Computed values

Crystal  System  Theory  Remark  Result
CH2C* → CH2* + C* on Mo(111)  -  optB88-vdW//rev-vdW-DF2  not checked against measurements  energy of reaction with all species adsorbed separately 0.28 eV
reaction of adsorbed cyclo[C(CHC)CH(O)CHCHCHCH] with adsorbed O to adsorbed cyclo[C(CHC)CH(O)CHCCHCH] and OH on Ru(10-11)  -  optB88-vdW//rev-vdW-DF2  not checked against measurements  energy of reaction with all species adsorbed separately 0.58 eV
amorphous SiO2 with 4.1 OH per nm²  reaction [C4H7O2]* + Hf(NMe2)4 → NMe2* + [C4H7O2]Hf(NMe2)3 (Hf(NMe2)4 = tetrakis(dimethylamido)hafnium) at a full inhibitor layer of butanoic acid (bound by nPrCOOH + OH* → C4H7O2* + H2O; 3.4 per nm²), less one molecule per cell,, 1.45 nm² cell  optB88-vdW//r2SCAN+rVV10  not checked against measurements; one patch of a glass that a learned potential made; the by-product is still bonded; the slab has a lower form  energy change on going from the separated reactants to an intermediate that retains the by-product -0.58 eV
RhF2* + H* → RhF* + HF* on Rh(111)  -  RPBE//rev-vdW-DF2  this method puts whole depositions too far uphill  energy of reaction with all species adsorbed separately -0.03 eV